First-principles data

crystal, space group, functional, lowest zone-center optical phonon frequency (negative if imaginary) [1/cm]
YZrAl4, F-43m, PET-MAD-S 1.6 (machine-learned potential), 159.8
C2ClNO, P-1, vdW-DF-cx, 67.95